DFT results

Ti4Ta2Nb in P-1; r²SCAN; Drude plasma energy ħΩ_p 3.05 eV; root mean square (RMS) electron velocity on the Fermi surface 2.12 ×10⁵ m/s; resistivity–mean free path product (ρλ) 12.3 ×10⁻¹⁶ Ω m²; lowest free-carrier plasma energy 2.83 eV; max. plasma freq. 3.24 eV; electrical resistivity times electron mean free path (ρ·λ) for transport along the best axis 10.8 ×10⁻¹⁶ Ω m²
PtAgSb6 in C2/m; r2SCAN+rVV10; Drude plasma energy ħΩ_p 3.28 eV; root mean square (RMS) electron velocity on the Fermi surface 5.25 ×10⁵ m/s; resistivity–mean free path product (ρλ) 25.6 ×10⁻¹⁶ Ω m²; lowest free-carrier plasma energy 2.92 eV; max. plasma freq. 3.68 eV; electrical resistivity times electron mean free path (ρ·λ) for transport along the best axis 21.0 ×10⁻¹⁶ Ω m²
Ba12Rh2Ag5 in C2/m; r²SCAN; Drude plasma energy ħΩ_p 1.54 eV; root mean square (RMS) electron velocity on the Fermi surface 2.52 ×10⁵ m/s; resistivity–mean free path product (ρλ) 56.3 ×10⁻¹⁶ Ω m²; lowest free-carrier plasma energy 1.47 eV; max. plasma freq. 1.63 eV; electrical resistivity times electron mean free path (ρ·λ) for transport along the best axis 49.6 ×10⁻¹⁶ Ω m²
Sc3Ag2In in P4/mmm; r²SCAN; Drude plasma energy ħΩ_p 4.04 eV; root mean square (RMS) electron velocity on the Fermi surface 4.24 ×10⁵ m/s; resistivity–mean free path product (ρλ) 13.6 ×10⁻¹⁶ Ω m²; lowest free-carrier plasma energy 3.58 eV; max. plasma freq. 4.25 eV; electrical resistivity times electron mean free path (ρ·λ) for transport along the best axis 12.6 ×10⁻¹⁶ Ω m²
PdPt2Ga6 in P-3m1; r²SCAN; Drude plasma energy ħΩ_p 7.76 eV; root mean square (RMS) electron velocity on the Fermi surface 10.6 ×10⁵ m/s; resistivity–mean free path product (ρλ) 8.96 ×10⁻¹⁶ Ω m²; lowest free-carrier plasma energy 7.43 eV; max. plasma freq. 7.92 eV; electrical resistivity times electron mean free path (ρ·λ) for transport along the best axis 8.67 ×10⁻¹⁶ Ω m²
V4MoSb4 in I4/m; r²SCAN; Drude plasma energy ħΩ_p 1.85 eV; root mean square (RMS) electron velocity on the Fermi surface 1.76 ×10⁵ m/s; resistivity–mean free path product (ρλ) 28.2 ×10⁻¹⁶ Ω m²; lowest free-carrier plasma energy 1.42 eV; max. plasma freq. 2.51 eV; electrical resistivity times electron mean free path (ρ·λ) for transport along the best axis 17.1 ×10⁻¹⁶ Ω m²
MgCoGa3 in Pnma; r²SCAN; Drude plasma energy ħΩ_p 3.80 eV; root mean square (RMS) electron velocity on the Fermi surface 3.99 ×10⁵ m/s; resistivity–mean free path product (ρλ) 14.6 ×10⁻¹⁶ Ω m²; lowest free-carrier plasma energy 3.08 eV; max. plasma freq. 4.62 eV; electrical resistivity times electron mean free path (ρ·λ) for transport along the best axis 9.99 ×10⁻¹⁶ Ω m²
SrCa2GeN in P4/mmm; r²SCAN; Drude plasma energy ħΩ_p 2.58 eV; root mean square (RMS) electron velocity on the Fermi surface 3.20 ×10⁵ m/s; resistivity–mean free path product (ρλ) 25.4 ×10⁻¹⁶ Ω m²; lowest free-carrier plasma energy 1.44 eV; max. plasma freq. 2.99 eV; electrical resistivity times electron mean free path (ρ·λ) for transport along the best axis 18.3 ×10⁻¹⁶ Ω m²
Sc2Co2Sn in C2/c; r²SCAN; Drude plasma energy ħΩ_p 2.22 eV; root mean square (RMS) electron velocity on the Fermi surface 2.71 ×10⁵ m/s; resistivity–mean free path product (ρλ) 29.1 ×10⁻¹⁶ Ω m²; lowest free-carrier plasma energy 1.66 eV; max. plasma freq. 2.64 eV; electrical resistivity times electron mean free path (ρ·λ) for transport along the best axis 21.4 ×10⁻¹⁶ Ω m²
CuNiS4 in C2/c; r2SCAN+rVV10; Drude plasma energy ħΩ_p 1.41 eV; root mean square (RMS) electron velocity on the Fermi surface 1.91 ×10⁵ m/s; resistivity–mean free path product (ρλ) 52.2 ×10⁻¹⁶ Ω m²; lowest free-carrier plasma energy 0.85 eV; max. plasma freq. 1.77 eV; electrical resistivity times electron mean free path (ρ·λ) for transport along the best axis 35.0 ×10⁻¹⁶ Ω m²
YFeSi2 in P21/m; r²SCAN; Drude plasma energy ħΩ_p 2.95 eV; root mean square (RMS) electron velocity on the Fermi surface 3.81 ×10⁵ m/s; resistivity–mean free path product (ρλ) 23.3 ×10⁻¹⁶ Ω m²; lowest free-carrier plasma energy 2.07 eV; max. plasma freq. 3.47 eV; electrical resistivity times electron mean free path (ρ·λ) for transport along the best axis 16.6 ×10⁻¹⁶ Ω m²
MnRh6Ga5 in Cmmm; r²SCAN; Drude plasma energy ħΩ_p 4.09 eV; root mean square (RMS) electron velocity on the Fermi surface 7.10 ×10⁵ m/s; resistivity–mean free path product (ρλ) 22.8 ×10⁻¹⁶ Ω m²; lowest free-carrier plasma energy 3.72 eV; max. plasma freq. 4.47 eV; electrical resistivity times electron mean free path (ρ·λ) for transport along the best axis 18.9 ×10⁻¹⁶ Ω m²